Computed values

Calculations on a (110) slab of Pu1 Ru1 (Pm-3m, cubic) (14.1 Å thick film) with PBEsol (remark: doubtful) yield a mean nearest-neighbour distance of 2.791 Å, a slab thickness between the outermost nuclei of 11.98 Å and a shortest interatomic contact of 2.619 Å.
With HSE06, we obtain for a (100) film of RhPt2Zn (about 8 Å thick ({110} on the underlying tetragonal axes), with Ir for the outermost Pt) an electron work function of 5.24 eV.
With PBEsol, we obtain for a (001) slab of As1 Ru6 Ti5 (Immm, orthorhombic) (19.3 Å thick film) a surface energy per unit area of 2.92 J m-2.
Calculations on the neutral selenium vacancy (site 6 of 7) in Cd1 Se7 Zn6 (R3m, rhombohedral) (42-atom supercell, referenced to the pure elements) with PBEsol yield an E_f of 3.49 eV.
Calculations on a (100)-oriented film of As1 F1 Sr1 Zn1 (slab thickness of about 8 Å) with r2SCAN yield an IP of 3.77 eV.
With optB88-vdW, we obtain for the (010) surface of CaO3 (Aea2) (9.1 Å film) an IP of 4.71 eV.
Calculations on a sulfur-on-iodine substitution in gold(I) iodide (Cmcm, orthorhombic) (on 1 of 16 sublattice sites) with r2SCAN+D3(BJ) yield a substitution energy E_sub of 1.11 eV.
Calculations on C1 N2 Nd2 O2 (P-3m1, trigonal) with mTASK yield a largest local spin magnetic moment μ_spin of 2.876 Bohr magnetons.
With MACE-MPA-0 (machine-learned potential), we obtain for C6 Ta5 W1 (C2/m, monoclinic) (remark: without LO-TO splitting) a highest optical phonon frequency at Γ of 660 cm^-1.
Calculations on Hf1 O8 Ti1 W2 (Cmm2, orthorhombic) with rSCAN yield a density of electronic states g(E) within roughly 0.4 eV on either side of the Fermi level of 0.337 states/eV per atom.
With PET-OMAD-S+D3(BJ) (machine-learned potential), we obtain for the (100) surface of GaAl2PSb2 (Imm2) (8.4 Å film) a surface energy per unit area of 0.88 J m-2.
With HSE06+D3, we obtain for a two-dimensional (2D) nanosheet of Hf2 S2 Se4 Zr1 (C2/m, monoclinic) (1-layer) a mean nearest-neighbour distance of 2.607 Å, a thickness d from the bottommost to the topmost atom of 3.184 Å, a lattice constant a of 3.715 Å and a lattice parameter b of 19.29 Å.